[r2SCAN+rVV10] AgAlO2 (P63/mmc), +3.38% shear strain between [11-20] and [0001]: calculated minimum direct energy gap = 2.994 eV
[MVS] rubidium hexafluoronickelate(IV) (Fm-3m, no. 225), in the unit cell of Cs2NiF6: calculated minimum direct energy gap = 2.139 eV
[DFT-r2SCAN] Rb4OBr2 (I4/mmm): calculated minimum direct energy gap = 0.916 eV
[HSE12s] Mg2SiGeSe6 (R3, no. 146): calculated minimum direct energy gap = 1.311 eV, hole conductivity effective mass (directional harmonic mean) = 0.478 m_0
[DFT-HSE06] RbK3Zn2As2H2 (Pm, no. 6), under uniaxial strain of -3.6% in the [001] direction, other dimensions fixed: calculated minimum direct energy gap = 2.624 eV
[GLLB-SC] cesium hexaiodotellurate (Fm-3m, no. 225): calculated minimum direct energy gap = 2.844 eV
[HSEsol] rubidium potassium phosphide RbK2P (Fm-3m, no. 225): calculated minimum direct energy gap = 1.607 eV
[r2SCAN+rVV10] Mg3Sb2O8 (R-3m, no. 166): calculated minimum direct energy gap = 2.108 eV